With rSCAN, we obtain for BaSrTi2O6 (Fm-3m) (remark: doubtful: it includes the strain energy of another functional's geometry) a mixing energy relative to SrTiO3 and BaTiO3 in the I4/mcm structure of 9.085 meV atom⁻¹.